According to RPBE//rev-vdW-DF2, the reaction CH3CH2OH* → CH2CH2OH* + H* on Mo(110) (remark: not checked against measurements) has a reaction energy with each species adsorbed separately of -0.18 eV.
At the optB88-vdW//rev-vdW-DF2 level, the conversion of *cyclo[C(CH2CH3)CHCH(O)CHCH] to *EtCp and *O on the (10-11) facet of Ru (remark: not checked against measurements) shows a reaction energy with each species adsorbed separately of -1.11 eV.